Calculated properties

Calculations on the reaction La-O + H2O → La-OH + H-O of one molecule with one La-O bond in La2Hf2O7 with an amorphous structure (at one 2.42 Å bond picked for a low transition state, with the attacked La bonded to 6 O, and the leaving O to 1 Hf and 2 La at angles of 104° and 131° to the bond, with the molecule beside it, before it reacts) with r2SCAN+rVV10 (remark: a learned potential made the glass; other bonds change too) yield a distance of the departing oxygen atom from the attacked lanthanum atom of 2.53 Å, an interatomic distance from the attacked La center to the O of the reacting molecule of 2.94 Å, a separation of the migrating hydrogen from the molecule-derived oxygen of 1.02 Å and a distance between the leaving O and the transferred H of 1.61 Å.